With r2SCAN+rVV10, we obtain for SiF4 on Si(100)-(2×1) bearing an OH–H pair on every dimer in the same-side (non-alternating) arrangement along the row (0.85 intact molecules per nm²) a minimum H-bond length, surface O-H···F (H···acceptor distance) of 2.08 Å and a largest Δd(Si-F) on adsorption of 0.010 Å.
With r2SCAN-D4/SMD//B3LYP-D4, we obtain for the aqueous cleavage of the Si-O bond of Si(OH)-O at a corner of the cube Si8O12, whose other corners bear H (a cluster model of SiO2) by HF with H3O⁺ (3 extra explicit H2O, [preassociated etchant] = 1 M, associative mechanism) (remark: this method missed its lab check; the change with temperature is unreliable) a common logarithm of the transition-state theory (TST) rate per bond per second with 1 molar pre-associated etchant at 80 °C of -1.4.
Calculations on WF6 adsorbed on α-cristobalite SiO2(101) with 4.9 Si-CH3 per nm² (coverage 0.61 per nm², reacted: split into WCH3F5 (with CH3 from the surface, unbound) and F (on Si), 1 W-F bond opened) with ωB97M-V//r2SCAN+rVV10 (remark: not checked against measurements; other products may be lower) yield a reactive chemisorption energy, gas-phase reference (negative = exothermic) of -0.42 eV.
Calculations on a Ga atom (neighbours O at 1.83, 1.84, 1.85 and 1.97 Å; nearest metal In at 2.90 Å) in amorphous InGaZnO_x (In/Ga/Zn molar ratio 2/1/2) (pristine, quenched model 3) with HSE06 ΔSCF on r2SCAN geometries (remark: not checked against measurements; a learned potential made the glass) yield a Ga 2p XPS binding energy shift vs. the mean over Ga atoms in the defect-free film of -0.19 eV.